Calculated properties

We ran DFT (PBEsol) on the (100) facet of K₂SnBr₄ (potassium tin bromide) [C2/m] (18.6-Å-thick slab) and found that its surface energy is 0.14 J/m2. We ran DFT (r2SCAN) on the (100) facet of Ti₂TaGe₂ (titanium tantalum germanide) [P4/mbm] (10.2-Å-thick slab) and found that its surface energy is 2.49 J/m2. When the hexagonal ZrO(101̄0) surface (16.7-Å-thick slab) is calculated with optB86b-vdW (remark: doubtful: it includes the strain energy of another functional's geometry), the surface energy is 2.50 J/m2. When the (001) surface of U2RuC2 [I4/mmm] (18.5 Å film) is calculated with DFT (PBEsol), the surface energy is 2.22 J/m2. When the (100) surface of BeCN2 [I-4m2] (14.8 Å film) is calculated with r²SCAN+rVV10, the surface energy is 0.66 J/m2. We ran hybrid DFT (HSE06) on the (101) surface of Sc2Cu2In [P4/mbm] (12.3 Å film) (remark: doubtful: it includes the strain energy of another functional's geometry) and found that its surface energy is 1.45 J/m2. We ran vdW-DF2 on the K₂CdSbH(100) surface [P2₁/m] (14.1-Å-thick slab) and found that its surface energy is 0.22 J/m2. We ran HISS on the (100) surface of Pb5SSe2Te2 [I4mm] (9.3 Å film) (remark: doubtful: it includes the strain energy of another functional's geometry) and found that its surface energy is 0.19 J/m2.